First-principles data

r²SCAN gives Ru3V (P6_3/mmc, No. 194) a cell parameter a of 5.419 Å, a c lattice constant of 4.223 Å, a density ρ of 10.95 g/cc, a mean nearest-neighbor separation of 2.612 Å and a shortest interatomic distance d_min of 2.612 Å.
r²SCAN gives a substitutional Pd impurity at the Au site (Pd_Au) (8-fold site) in SnZn4Au3Ca2 (C222, No. 21) (1 in 9) a cell parameter a of 5.995 Å, a length of lattice vector b of 5.971 Å, a c lattice constant of 11.33 Å, an average distance from the dopant site to its 8 nearest neighbors of 2.789 Å and an atomic volume change ΔΩ/Ω0 of -0.938 %.
r²SCAN predicts that a substitutional Na impurity at the Ga site (Na_Ga) in IGZO (InGaZnO4) (R3m, No. 160) (1 in 4) has a cell parameter a of 3.368 Å, a c lattice constant of 25.23 Å, an average distance from the dopant site to its 5 nearest neighbors of 2.156 Å and an atomic volume change ΔΩ/Ω0 of 1.347 %.
HSE06+D3 predicts that Te2PtS6 (C2/m, No. 12) has a cell parameter a of 11.96 Å, a length of lattice vector b of 3.583 Å, a c lattice constant of 11.18 Å, a density ρ of 4.856 g/cc, a mean nearest-neighbor separation of 2.428 Å and a lattice parameter β (conventional cell) of 113.4 degrees.